Calculated properties

Q: What does DFT-PBEsol give for YNi3Si2 in No. 191?
A: The volume is 13.6 Å³ per atom.

Q: What does OFR2 give for PdZn2Al in No. 194?
A: The volume is 15.1 Å³ per atom.

Task: estimate the DFT-HSE06 result for Rb2TeSeS4 in No. 1 (under uniaxial strain of +1.2% in the [001] direction).
Answer: volume 32.7 Å³ per atom

Q: What does r2SCAN-L give for LuGa2Al2 in No. 139 (-1% equibiaxial strain in (001))?
A: The volume is 18.1 Å³ per atom.